DFT results

GGA-PBEsol gives a Re atom occupying a Sn lattice site in stannite-type Cu₂HgSnSe₄ (1/4 substitution) (remark: doubtful: the moment doesn't fit the electron count, so bands are partly filled on this k-mesh) a total spin moment m_s of the cell of 1.37 μ_B and a maximum atom-resolved spin moment of 0.661 μ_B.